Calculated properties

[r2SCAN+rVV10] Bi2CrSbS6 [P21/m]: density = 5.54 g/cm³, energy above competing phases = 30 meV/atom, cohesive energy = 3.56 eV/atom
[DFT-r2SCAN] Rh3PtIn2Sb2 [P2/m, monoclinic]: density = 10.46 g/cm³, energy above competing phases = 49 meV/atom, cohesive energy = 4.49 eV/atom, states at Fermi level = 0.44 per eV per atom
[DFT-r2SCAN] ErHfZnSi2 [Pmmn, orthorhombic]: density = 8.73 g/cm³, energy above competing phases = 84 meV/atom, states at Fermi level = 0.28 per eV per atom
[r2SCAN+rVV10] SnGe2Sb [P63/mmc]: density = 6.78 g/cm³, energy above competing phases = 242 meV/atom, cohesive energy = 3.36 eV/atom, states at Fermi level = 0.39 per eV per atom